We ran r²SCAN on SrRh$_6$Sn$_3$Sb in P$\bar{6}$m2 and found that its mean Bader basin volume (Sr) is 17.9 Å³, its mean Bader basin volume (Rh) is 18.9 Å³, its mean Bader basin volume (Sn) is 18.7 Å³ and its mean Bader basin volume (Sb) is 15.7 Å³.
We ran r²SCAN on Hf$_4$Ta$_2$C$_3$As$_3$ in C2/c and found that its mean Bader basin volume (Hf) is 12.3 Å³, its mean Bader basin volume (Ta) is 13.2 Å³, its mean Bader basin volume (C) is 13.7 Å³ and its mean Bader basin volume (As) is 21.8 Å³.
When CaBe(PO4)F in P21/c is calculated with r²SCAN, the mean Bader basin volume (Ca) is 11.8 Å³, the mean Bader basin volume (Be) is 1.3 Å³, the mean Bader basin volume (P) is 2.6 Å³, the mean Bader basin volume (O) is 14.6 Å³ and the mean Bader basin volume (F) is 14.0 Å³.
We ran r2SCAN+U on Cu$_4$O(SeO$_3$)$_3$ in P$\bar{1}$ and found that its mean Bader basin volume (Cu) is 10.3 Å³, its mean Bader basin volume (Se) is 17.5 Å³ and its mean Bader basin volume (O) is 13.9 Å³.
We ran r²SCAN on La$_2$ZnTi$_3$O$_{10}$ in I$\bar{4}$m2 and found that its mean Bader basin volume (La) is 17.1 Å³, its mean Bader basin volume (Zn) is 11.4 Å³, its mean Bader basin volume (Ti) is 6.8 Å³ and its mean Bader basin volume (O) is 13.1 Å³.
We ran r²SCAN on Nb5VSn2 in P-4m2 and found that its mean Bader basin volume (Nb) is 17.5 Å³, its mean Bader basin volume (V) is 13.6 Å³ and its mean Bader basin volume (Sn) is 22.6 Å³.
We ran r²SCAN on Hf2ZrIrAu2Al3 in Amm2 and found that its mean Bader basin volume (Hf) is 14.2 Å³, its mean Bader basin volume (Zr) is 14.2 Å³, its mean Bader basin volume (Ir) is 34.4 Å³, its mean Bader basin volume (Au) is 30.4 Å³ and its mean Bader basin volume (Al) is 7.7 Å³.
When Ca$_5$MgIn$_4$ in P4/mmm is calculated with r²SCAN, the mean Bader basin volume (Ca) is 16.1 Å³, the mean Bader basin volume (Mg) is 38.7 Å³ and the mean Bader basin volume (In) is 42.3 Å³.
We ran r²SCAN on TaRu$_3$P$_2$ in Pmc2$_1$ and found that its mean Bader basin volume (Ta) is 12.7 Å³, its mean Bader basin volume (Ru) is 14.4 Å³ and its mean Bader basin volume (P) is 12.8 Å³.
We ran r²SCAN on NiCu$_2$Ga$_8$ in C2/m and found that its mean Bader basin volume (Ni) is 13.9 Å³, its mean Bader basin volume (Cu) is 14.4 Å³ and its mean Bader basin volume (Ga) is 16.0 Å³.
When Ca3Pt3Zn in Cmcm is calculated with r²SCAN, the mean Bader basin volume (Ca) is 14.0 Å³, the mean Bader basin volume (Pt) is 30.7 Å³ and the mean Bader basin volume (Zn) is 17.6 Å³.
We ran r²SCAN on Mg3Cu2Ga in Fd-3m and found that its mean Bader basin volume (Mg) is 8.0 Å³, its mean Bader basin volume (Cu) is 27.6 Å³ and its mean Bader basin volume (Ga) is 19.3 Å³.
We ran r²SCAN on ordered Ba0.5Sr0.5RhIn2 in #38 and found that its mean Bader basin volume (Ba) is 26.7 Å³, its mean Bader basin volume (Sr) is 20.2 Å³, its mean Bader basin volume (Rh) is 24.5 Å³ and its mean Bader basin volume (In) is 26.2 Å³.
We ran r²SCAN on LiDyZrS$_4$ in Imma and found that its mean Bader basin volume (Li) is 4.0 Å³, its mean Bader basin volume (Dy) is 15.4 Å³, its mean Bader basin volume (Zr) is 12.5 Å³ and its mean Bader basin volume (S) is 32.5 Å³.
When YSc$_4$Se$_5$ in Immm is calculated with r²SCAN, the mean Bader basin volume (Y) is 15.3 Å³, the mean Bader basin volume (Sc) is 11.8 Å³ and the mean Bader basin volume (Se) is 29.7 Å³.
When ScZrPd2 in P4/mmm is calculated with r²SCAN, the mean Bader basin volume (Sc) is 10.6 Å³, the mean Bader basin volume (Zr) is 15.2 Å³ and the mean Bader basin volume (Pd) is 23.5 Å³.